Q: What does SCAN+rVV10 give for HgSnF<sub>6</sub> [R-3]?
A: The energy of formation is -2.26 eV/atom.

Q: What does r²SCAN+D3(BJ)-ATM give for Ba3Sr3AsP2Br3 [Cm]?
A: The highest zone-centre vibration of the computed cell is 233.2 cm⁻¹ and the energy of mixing from BaSrPBr and BaSrAsBr in the R3m structure is 0.542 meV/atom.

Task: estimate the PET-OMat-S (machine-learned potential) result for Y<sub>2</sub>CuGa [Fm-3m].
Answer: bulk modulus 65 GPa

Q: What does HSE06 give for ordered Zr<sub>0.5</sub>Ti<sub>0.5</sub>PtSi [P-4m2] (-1.5% (001) biaxial strain)?
A: The theoretical band gap is 1.59 eV.

Task: estimate the r2SCAN result for rhombohedral LiIrSe2 [R-3m].
Answer: lowest optical phonon at the zone centre (negative if imaginary) 87.80 cm⁻¹

Task: estimate the r2SCAN result for NbMo<sub>2</sub>Al [Ama2].
Answer: electron-phonon coupling constant λ 0.642 and electrons' mean free path at 300 K 2.345 nm

Q: What does r2SCAN give for BaRu2GeP [I4mm]?
A: The resistivity from phonons at 300 K (in the basal plane) is 24.61 μΩ cm, the resistivity from phonons at 300 K (along c) is 20.26 μΩ cm, the electron-phonon coupling constant λ is 0.260 and the electrons' mean free path at 300 K is 9.348 nm.

Q: What does v2-sregTM give for V2WMo [Fm-3m] (at 1.5 GPa)?
A: The density of states within about 0.2 eV of the Fermi level is 0.775 states/eV per atom and the mean Fermi velocity is 5.861 10⁵ m/s.